Calculated properties

Compound & System & Functional & Remark & Energy relative to 0.875 rutile TiO2 + 0.063 corundum Al2O3 [meV per formula unit] \\
\hline
oxygen-deficient Al-doped rutile TiO2 (2 Ti-site Al and 1 O vacancy in 16 f.u.) & 1 SQS cell, stress = 0 & LDA & not checked against measurements & 108.6 \\